Sn-OFF zeolite with 1 Ge atoms by PBE-D4 => binding energy Eb of adsorbed H2O 57.2 kJ/mol, mass per unit volume 1.73 g/cc, pore-limiting diameter (PLD) 6.0 Å